DFT results

amorphous InGaZnO4 of low density (5.24 g/cm³), Zn atom (bonded to 4 O at 1.90 to 2.07 Å), defect-free, quenched sample 4 | r²SCAN with semicore states (remark: such values missed their lab check; a learned potential made the glass) | ⁶⁷Zn C_Q 16.4 MHz